a shorted capacitor of tetragonal (P4mm) PbTiO3 (001) on SrO-ended SrRuO3(001) and under Pd(001), 17 cation planes thick, ending in TiO2, cubic perovskite SrRuO3 and fcc Pd strained to fit the film, abrupt single-domain model, polarized away from the top interface, planes counted from the interface that the polarization points away from by r²SCAN+rVV10 (remark: not checked against measurements) → DOS at the Fermi level in cation layer 13 0.072 per eV per cation, DOS at the Fermi level in cation layer 14 0.0027 per eV per cation, DOS at the Fermi level in cation layer 15 0.35 per eV per cation, DOS at the Fermi level in cation layer 16 0.0046 per eV per cation, DOS at the Fermi level in cation layer 17 0.28 per eV per cation
MoN in No. 62, chlorine at an interstitial site (Cl_i), competing low-energy geometry, Cl_N plus the kicked-out N in an off-lattice position, Cl coordination: 6 Mo + 8 N, d(Cl–nearest ideal N site) = 0.10 Å by DFT-r2SCAN → minimum Cl-Mo distance 2.34 Å, minimum Cl-N distance 2.82 Å
HfO2(001) (monoclinic, clean surface), Cl atom (in Cl3Si; bonded to Si; one of 2 alike) of reacted SiCl4 (split into Cl3Si (on Hf and O) and Cl (on Hf)), surface concentration Γ = 0.95 nm⁻² by PBEsol ΔSCF on r²SCAN+rVV10 geometries (remark: its lab check passed, but had no case like this; the surface is metastable, as it has a lower form; includes a rearrangement of the slab; other products may be lower) → Cl 2p3/2 core-level binding energy (CLBE, from the surface's pre-adsorption vacuum level, aligned to one measured peak) 206.00 eV
antiferrodistortive O3SrTi, osmium substitutional on titanium (OsTi), total magnetic moment 0 μB for q = +4 and 1 μB for q = +3 by DD-r²SCAN (remark: depends on the cell's size; may include a distortion of the host itself) → mass-weighted displacement ΔQ between charge states +4 and +3 1.72 amu^½ Å, largest atom displacement on changing charge state, +4/+3 0.07 Å
anatase O2Ti in No. 141, manganese substitutional on titanium (MnTi), total magnetic moment 4 μB for q = -1 and 5 μB for q = -2 by DD-r²SCAN (remark: a lower electronic state was found; the host also self-traps holes; such values missed their lab check) → emission FWHM at 0 K for hole capture in charge state -2 0.61 eV
SiTi in No. 62, copper diffusion via vacancies, on the Ti site, paired with a V_Ti, axes b < c < a by DFT-r2SCAN (remark: not checked against measurements; activation energies built on it missed their lab check) → migration energy along [010] 3.15 eV, upper limit on the migration energy for diffusion in all three dimensions 3.64 eV, highest transition-state energy among the impurity hops, referenced to the ground-state impurity–vacancy complex 1.11 eV
amorphous gallium-zinc oxide (1:1 Ga:Zn), Ga atom (bonded to 4 O; 3.49 Å from the defect) at an O vacancy (charge +2; the missing O was bonded to 2 Ga and 1 Zn; nearest metals Ga at 2.0 Å, Ga at 2.1 Å, Zn at 2.5 Å, Ga at 3.3 Å and Ga at 3.4 Å) by DFT-r2SCAN (remark: such values missed their lab check; a learned potential made the glass) → NQCC C_Q for Ga-71 11.1 MHz, quadrupole asymmetry parameter η 0.77
Nb in Im-3m, Zn on Nb's site at the 1/2⟨111⟩ screw dislocation, Burgers vector 1/2⟨111⟩, line along ⟨111⟩, one defect per 8.5 Å of line by DFT-PBEsol → Zn nearest-neighbour distance in bulk 2.82 Å, Löwdin charge of Zn in the bulk 1.06 e
amorphous In-Ga-Zn-O (In:Ga:Zn = 2:1:3), Ga atom (bonded to 4 O; 3.20 Å from the defect) at an O vacancy holding one H (charge +1; as H on metal; the missing O was bonded to 1 In, 1 Ga and 1 Zn; nearest metals Zn at 1.9 Å, In at 2.2 Å, In at 3.0 Å, Zn at 3.1 Å and Zn at 3.1 Å) by LAK on r²SCAN geometries (remark: such values missed their lab check; a learned potential made the glass; includes a lasting rearrangement of the glass) → NQCC C_Q for Ga-71 13.8 MHz
amorphous In-Ga-Zn-O (In:Ga:Zn = 1:2:1), In atom (bonded to 6 O; 2.67 Å from the defect) at interstitial H (charge +1; as a hydroxyl; nearest metals Zn at 2.4 Å, Ga at 2.5 Å, In at 2.7 Å, Zn at 2.8 Å and Zn at 2.9 Å) by HSE06 on r²SCAN geometries (remark: such values missed their lab check, which had only other elements; a learned potential made the glass) → ¹¹⁵In C_Q -178 MHz
GaN, complex formed by a lithium substitutional on gallium and an indium substitutional on gallium (LiGa–InGa), charge -2, Cs symmetry, local vibrational mode: the 5th highest of 9, in a phonon gap by DFT-r2SCAN (remark: its lab check passed, but had no case like this) → mode frequency (harmonic) 511 cm-1
alpha-Al2O3 in R-3c, C on Al's site next to Si on Al's site, charge +1, spin 1/2, about C3 symmetry, nucleus: Al with 6 O at 1.88 to 1.96 Å, 2.76 Å from the atom with the most spin by r²SCAN on HSE06 geometries → aluminum-27 nuclear quadrupole coupling eQV_zz/h 1.71 MHz, ∫(ρ↑ − ρ↓) dV over the atom's Voronoi cell 0.009 electrons
CaF2 in Fm-3m, Na on Ca's site next to a vacancy of F, in its lowest form at each charge by DD-r²SCAN (remark: the supercell may bias an open shell's anisotropy; not checked against measurements) → lower bound over defect orientations of the formation energy change per unit tensile biaxial strain in the (001) plane, charge +1, Fermi level at VBM -51 meV/%, largest (most positive) strain derivative of the formation energy among defect orientations, (001) biaxial tension, charge state +1, Fermi level at the valence band maximum 16 meV/%, strain derivative of the defect formation energy for uniaxial stress along [110] (tensile strain positive), charge state +1, EF at the VBM, minimum over defect orientations -16 meV/%, formation energy change per unit tensile strain under [110] uniaxial stress, highest value over orientations, q = +1, EF at the valence band maximum 12 meV/%
reaction Ru(Cp)* → Ru* + (Cp)* on Al-terminated RuAl(100) precovered with 7.4 Al per nm², slab cell with a surface area of 1.07 nm² by harmonic transition-state theory on optB88-vdW//rev-vdW-DF2 (remark: the same calculation in rev-vdW-DF2 missed its lab check on clean surfaces' barriers; DFT didn't follow the whole path) → log10(kf/s⁻¹) at 200 °C -7.0, log10(kf/s⁻¹) at 300 °C -3.5, log10(kf/s⁻¹) at 400 °C -1.0, 300 °C reverse rate constant per site at unit coverages, log10(k/s⁻¹) 9.7
sinoite (N2OSi2), chromium substitutional on silicon (CrSi), total magnetic moment 1 μB for q = +1 and 2 μB for q = 0 by DD-r²SCAN + one-dimensional multiphonon theory with HSE06 coupling (remark: such values missed their lab check badly, and real capture can be far faster) → hole capture cross-section σp at 300 K via direct multiphonon emission, defect charge q = 0 before capture 1.1e-16 cm²
Ti substituting for Ni at the coincidence interface of Si-terminated NiSi2(111) with O-terminated α-quartz SiO2(0001), substituting on the most compressed Ni site, one solute atom per 0.88 nm², matched at 7:4 surface cells, rotated by 19.1°, SiO2 strained by 2.4% and 2.4% by DFT-r2SCAN (remark: not checked against measurements; an idealized interface, with no sites tried inside the SiO2; the partner has distorted; the two sides sheared, so it depends on the coverage) → segregation energy from its most stable form, off the lattice sites beside an empty Ni site, in bulk NiSi2 (negative if bound) -0.07 eV